Task: estimate the MACE-MPA-0 (machine-learned potential) result for Y2ScAlO6 (space group R3).
Answer: compression modulus 138 GPa

Task: estimate the EAM (force field) result for Al3Co2 (space group C2/m, no. 12).
Answer: compression modulus 95 GPa